| compound | case | theory | remark | intensity-weighted ⟨ν̃_harm⟩ [cm^-1] |
|---|---|---|---|---|
| Q³ α-cristobalite SiO2(101) surface (4.9 SiOH nm⁻²) | band of the O-H stretch of weakly hydrogen-bonded OH bonded to Si (the higher in wavenumber of 2 such; 2 modes per cell) at the reacting site before the step O-H* + Ru(EtCp)(dmpd) → O-Ru(EtCp)* + Hdmpd (dmpd = 2,4-dimethylpentadienyl), in-plane cell area of 1.6 nm² | rev-vdW-DF2 | such values missed their lab check in r2SCAN+rVV10 | 3622 |